DFT results

r²SCAN run on C at the asymmetric 61.9° grain boundary (1 -5 5)/(-7 -1 1) (Σ17) in bcc Mo, lowest arrangement found, 5.64 solute atoms per nm² (remark: a lower structure may exist) finished: minimum C-Mo internuclear distance = 2.02 angstrom, avg. Bader charge (C solutes) = -1.51 e, average Voronoi volume of the C solute atoms = 10.5 Å³